DFT results

- amorphous In-Zn oxide (In:Zn = 1:1), O atom (bonded to 3 In; 3.32 Å from the defect) at interstitial H (charge +1; as a hydroxyl; nearest metals In at 2.3 Å, Zn at 2.5 Å, In at 2.6 Å, In at 2.6 Å and In at 2.9 Å): r²SCAN (remark: such values missed their lab check; a learned potential made the glass) quadrupole coupling C_Q of ¹⁷O 4.86 MHz, field-gradient asymmetry η 0.49
- InGaZnO₄ in a low-density amorphous state at 5.24 g/cm³, O atom (neighbours Zn at 1.93 Å (which has 4 O), Zn at 2.09 Å (4 O), In at 2.14 Å (5 O), In at 2.17 Å (5 O); 2.39 Å from the defect) at interstitial H (charge 0; as H on metal; nearest metals Zn at 1.7 Å, Zn at 2.3 Å, Zn at 2.9 Å, Ga at 3.1 Å and In at 3.4 Å): HSE06 on r2SCAN geometries (remark: a learned potential made the glass; this form is never the stable one in HSE06) isotropic ¹⁷O hyperfine coupling -40.2 MHz, principal ¹⁷O hyperfine value (smallest in size) -23.7 MHz, principal ¹⁷O hyperfine value (middle in size) -23.9 MHz, principal ¹⁷O hyperfine value (largest in size) -73.0 MHz
- bare (0001) face of ruthenium, reaction APTES → C9H22NO3Si* + H* (by C-H scission; APTES = (3-aminopropyl)triethoxysilane), A = 1.01 nm² per cell: optB88-vdW//r2SCAN+rVV10 (remark: not checked against measurements) reaction energy (from the separated reactants to the adsorbed products, with the surface annealed) -2.67 eV
- α-quartz SiO2 (P3221), F on O's site next to Ge on Si's site, charge 0, spin 1/2, about C1 symmetry, nucleus: O with 2 Si at 1.62 Å, 3.24 Å from the atom with the most spin: PBEsol on HSE06 geometries isotropic ¹⁷O hyperfine coupling a -10.3 MHz, axial ¹⁷O hyperfine coupling b (A∥ = a + 2b) -1.94 MHz, quadrupole coupling eQVzz/h of ¹⁷O -5.11 MHz, net spin on the atom (in its Voronoi cell) 0.024 electrons
- regular Hf-O bond near the a-HfO₂/a-SiO₂ interface, 2.1 Å into the amorphous HfO2 from interface 1, total charge 0, reaction: among the atoms of Hf-O + H2O, a step that breaks Hf-O, Hf-O, Hf-O and O-H and forms Hf-O, Hf-O, Hf-O, Hf-O, Hf-O and O-H: RPBE (remark: one path at one site in one model; not checked against measurements) energy of the initial state relative to the neutral site alone and H2O in the gas 0.54 eV, energy of the final state relative to the neutral site alone and H2O in the gas 2.12 eV
- bilayer of MoSSe (Se-Mo-S from the bottom) on MoSe2 sliding from AbA BaB to AbA CbC stacking, atomic planes listed from the bottom, A/B/C for anions, layers strained to share one in-plane unit cell: rev-vdW-DF2 (remark: not checked against measurements) lattice constant 3.259 Å, change in the electrostatic potential step (vacuum above minus below) 8.3 mV, switchable 2D polarization (half the magnitude of the change in the vertical dipole per area) 0.037 pC/m
- Cu4 cluster adsorbed on monolayer MoSe₂, no chemical reaction with the support: r2SCAN+rVV10 (remark: this method missed its lab check) energy of the heaped or upright form less the flat-lying form 0.08 eV
- Cu₃Al (Pmmn, no. 59), Clᵢ center, in the setting with a < b: PBEsol + defect scattering theory (remark: not checked against measurements; a host atom left its site as it relaxed) residual resistivity in the dilute limit (averaged over directions) 15.0 μΩ cm per at.%
- 4H-SiC, Co_Si center, at the h site of Si, total magnetic moment 0 μ_B for q = +1 and 1 μ_B for q = 0: DD-r2SCAN (remark: a lower electronic state was found; such barriers missed their lab check, and real ones can be far lower) classical capture barrier from the configuration-coordinate curves (hole capture at charge 0) 0.14 eV, Marcus capture barrier (hole capture at charge 0) 0.15 eV
- bixbyite In2O3 (Ia-3), C on O's site next to C on O's site, charge +4, C1 symmetry, local vibrational mode: the 5th highest of 6 found about its light atoms, shared by the defect's C and C: r²SCAN (remark: its lab check passed, but had no case like this; further local modes may be missing) isotope shift of the harmonic wavenumber (¹³C in place of ¹²C at both of the defect's C) -23.7 cm-1
- monoclinic ZrO₂ (P2₁/c, no. 14): r2SCAN + 3- and 4-phonon and isotope scattering (remark: not checked against measurements; the host's anharmonic force constants fit less well than usual) mean phonon scattering rate at 300 K (1.5 THz) 54 ns⁻¹, mean phonon scattering rate at 300 K (2 THz) 85 ns⁻¹, mean phonon scattering rate at 300 K (3 THz) 170 ns⁻¹, mean phonon scattering rate at 300 K (4 THz) 270 ns⁻¹, mean phonon scattering rate at 300 K (6 THz) 480 ns⁻¹, mean phonon scattering rate at 300 K (8 THz) 680 ns⁻¹
- polar orthorhombic (Pca21) ZrO2 with Mg on 3.12% of the cation sites and compensating vacancies on 1.56% of the O sites, (001) film at -2% biaxial strain, one quasi-random Zr31MgO63 cell: r2SCAN+rVV10 effective coordination number of Mg 5.7, mean bond length of Mg 2.096 Å, effective coordination number of Zr 6.7, mean bond length of Zr 2.128 Å, effective coordination number of O 3.4, mean bond length of O 2.125 Å